Task: estimate the transition-state theory on HSE06-D3(BJ)//r2SCAN+rVV10 result for the reaction Si2H6(g) → SiH3* + SiH3* (dissociative adsorption) at the two atoms of one dimer (bare Si and bare Si) on otherwise chlorine-terminated Si(001) 2x1 surface (2.36 nm² surface cell) (remark: r2SCAN+rVV10 missed its lab check on barriers).
Answer: log10 of the rate of crossing the barrier in s⁻¹ (from the gas at 1 Torr, per free site, 400 °C) 4.1, log10 of the rate of crossing the barrier in s⁻¹ (from the gas at 1 Torr, per free site, 600 °C) 3.6, log10 of the rate of crossing the barrier in s⁻¹ (from the gas at 1 Torr, per free site, 800 °C) 3.3, log10 of the rate of crossing the barrier in s⁻¹ (from the gas at 1 Torr, per free site, 1000 °C) 3.1, log10 of the rate constant of crossing the barrier in s⁻¹ (from the adsorbed state, 400 °C) 9.0 and log10 of the rate constant of crossing the barrier in s⁻¹ (from the adsorbed state, 600 °C) 9.7